First-principles data

At the PET-MAD-S 1.6 (machine-learned potential) level, CdZn3Te3S (No. 38) shows a G_VRH of 20.61 GPa, an isotropic Young's modulus in the Voigt–Reuss–Hill (VRH) scheme of 54.18 GPa, an ω_max(Γ) of the simulation cell of 266.0 cm^-1, a mixing energy relative to CdZn3S4 and CdZn3Te4 in the Amm2 structure of 15.28 meV per atom, a Poisson's ratio (Voigt–Reuss–Hill average) of 0.314 and a longitudinal sound velocity vl (polycrystalline) of 3.746 km s⁻¹. According to HSE06 hybrid DFT, VMoSi4 (No. 12) (on the lattice of TaMoSi4) has a calculated band-gap energy of 0.0 eV. At the DFT (PBEsol) level, CaMg2Sb2 (No. 164) (+1% biaxial strain in the (0001) plane) (remark: without LO-TO splitting) shows a highest Γ-point phonon frequency of 242 cm^-1. According to DFT (PBEsol), Na2LiInBr2Cl4 (No. 1) (-1.6% uniaxial strain along [100]) has a low-frequency dielectric constant of 7.